Computed values

orthorhombic Sc<sub>5</sub>TiRu<sub>6</sub> [Cmmm] by r2SCAN meta-GGA -> mean atoms-in-molecules (AIM) charge on Sc 1.48 e, mean atoms-in-molecules (AIM) charge on Ti 1.39 e, mean atoms-in-molecules (AIM) charge on Ru -1.46 e
monoclinic Ca<sub>3</sub>CoIrO<sub>6</sub> [C2/c] by r2SCAN+U -> mean atoms-in-molecules (AIM) charge on Ca 1.59 e, mean atoms-in-molecules (AIM) charge on Co 1.31 e, mean atoms-in-molecules (AIM) charge on Ir 1.60 e, mean atoms-in-molecules (AIM) charge on O -1.28 e
tetragonal Ca<sub>2</sub>Pd<sub>4</sub>AuSb<sub>3</sub> [P-4m2] by r2SCAN meta-GGA -> mean atoms-in-molecules (AIM) charge on Ca 1.47 e, mean atoms-in-molecules (AIM) charge on Pd -0.60 e, mean atoms-in-molecules (AIM) charge on Au -0.52 e, mean atoms-in-molecules (AIM) charge on Sb -0.01 e
Na3AgCl6 [P21/c] by r2SCAN+rVV10 -> mean atoms-in-molecules (AIM) charge on Na 0.89 e, mean atoms-in-molecules (AIM) charge on Ag 0.94 e, mean atoms-in-molecules (AIM) charge on Cl -0.60 e
MgPd9Bi2 [P4/mmm] by r2SCAN meta-GGA -> mean atoms-in-molecules (AIM) charge on Mg 1.61 e, mean atoms-in-molecules (AIM) charge on Pd -0.34 e, mean atoms-in-molecules (AIM) charge on Bi 0.72 e
monoclinic C<sub>12</sub>H<sub>13</sub>NO<sub>2</sub> [P2<sub>1</sub>] by r2SCAN+rVV10 -> mean atoms-in-molecules (AIM) charge on C 0.23 e, mean atoms-in-molecules (AIM) charge on H 0.06 e, mean atoms-in-molecules (AIM) charge on O -1.17 e, mean atoms-in-molecules (AIM) charge on N -1.13 e
monoclinic LaFePdSb<sub>2</sub> [P2<sub>1</sub>/m] by r2SCAN meta-GGA -> mean atoms-in-molecules (AIM) charge on La 1.58 e, mean atoms-in-molecules (AIM) charge on Fe 0.03 e, mean atoms-in-molecules (AIM) charge on Pd -0.61 e, mean atoms-in-molecules (AIM) charge on Sb -0.50 e
VSe2 [C2/m] by r2SCAN+rVV10 -> mean atoms-in-molecules (AIM) charge on V 1.40 e, mean atoms-in-molecules (AIM) charge on Se -0.70 e
orthorhombic ScPd<sub>5</sub>Au<sub>6</sub> [Immm] by r2SCAN meta-GGA -> mean atoms-in-molecules (AIM) charge on Sc 1.74 e, mean atoms-in-molecules (AIM) charge on Pd -0.05 e, mean atoms-in-molecules (AIM) charge on Au -0.25 e
monoclinic Sb<sub>2</sub>AsP [Cm] by r2SCAN+rVV10 -> mean atoms-in-molecules (AIM) charge on Sb 0.55 e, mean atoms-in-molecules (AIM) charge on As -0.45 e, mean atoms-in-molecules (AIM) charge on P -0.65 e
Ruddlesden-Popper Sr<sub>2</sub>HfO<sub>4</sub> by r2SCAN meta-GGA -> mean atoms-in-molecules (AIM) charge on Sr 1.60 e, mean atoms-in-molecules (AIM) charge on Hf 2.65 e, mean atoms-in-molecules (AIM) charge on O -1.46 e
Mn2CuAl3 [P4/mmm] by r2SCAN meta-GGA -> mean atoms-in-molecules (AIM) charge on Mn -0.52 e, mean atoms-in-molecules (AIM) charge on Cu -1.34 e, mean atoms-in-molecules (AIM) charge on Al 0.80 e
orthorhombic Zr<sub>3</sub>Ru [Immm] by r2SCAN meta-GGA -> mean atoms-in-molecules (AIM) charge on Zr 0.72 e, mean atoms-in-molecules (AIM) charge on Ru -2.15 e
orthorhombic KMg<sub>2</sub>Cl<sub>5</sub> [Cmcm] by r2SCAN meta-GGA -> mean atoms-in-molecules (AIM) charge on K 0.87 e, mean atoms-in-molecules (AIM) charge on Mg 1.75 e, mean atoms-in-molecules (AIM) charge on Cl -0.87 e
CsAuI2Cl2 [P21/c] by r2SCAN+rVV10 -> mean atoms-in-molecules (AIM) charge on Cs 0.85 e, mean atoms-in-molecules (AIM) charge on Au 0.47 e, mean atoms-in-molecules (AIM) charge on I -0.20 e, mean atoms-in-molecules (AIM) charge on Cl -0.46 e
tetragonal Sc<sub>3</sub>Co<sub>2</sub>Ni [P4/mmm] by r2SCAN meta-GGA -> mean atoms-in-molecules (AIM) charge on Sc 1.44 e, mean atoms-in-molecules (AIM) charge on Co -1.45 e, mean atoms-in-molecules (AIM) charge on Ni -1.43 e